Computed values

* trigonal HfSSe [#164]: hybrid DFT (HSE06) theoretical band gap 1.00 eV
* rhombohedral GaAl3Sb4 [#160], +1.5% biaxial strain in the (0001) plane, other dimensions held: DFT (PBE) energy relative to the unstrained cell 4.852 meV/atom, mean in-plane stress, positive in tension 1.686 GPa
* Pb2TiNbO6 [P4/mmm]: DFT (PBE) formation energy -2.18 eV/atom
* monoclinic In3AuSn [#8]: DFT (PBE) volume 26.2 Å³/atom
* orthorhombic Ti3VSi2Ge2 [#47]: PET-OMAD-S (machine-learned potential) volume 14.5 Å³/atom
* zirconium(IV) sulfide, 2D slab, -1.5% biaxial strain in its plane: GFN1-xTB (tight binding) lowest optical phonon at the zone centre (negative if imaginary) 142.7 cm⁻¹
* Ge4WSiO8 [P2/m]: LAK (remark: doubtful: it includes the strain energy of another functional's geometry) formation energy -1.62 eV/atom
* orthorhombic CuBiTe2 [#62]: MACE-MPA-0 (machine-learned potential) bulk modulus 38 GPa
* Sn2SeTe [R-3m]: DFT (PBEsol) density 6.442 g/cm³, mean distance to the nearest neighbour 3.025 Å, lattice constant a 4.332 Å, lattice constant c 21.12 Å, mean distance from the Sn site to its 6 nearest neighbours 3.060 Å
* tetragonal Fe6CoPt [#123]: DFT (PBEsol) formation energy -0.03 eV/atom
* tetragonal GeSi5N8 [#82], -0.8% biaxial strain in the (001) plane: DFT (PBEsol) lattice constant a 6.448 Å, lattice constant c 6.605 Å, density 3.931 g/cm³, mean distance to the nearest neighbour 1.745 Å, shortest distance from Si to its first shell of neighbours 1.728 Å, longest distance from Si to its first shell of neighbours 1.760 Å
* monoclinic Pd2Ni2GeSi3 [#6], -1.5% biaxial strain in the (001) plane: rSCAN density of states within about 0.2 eV of the Fermi level 0.284 states/eV per atom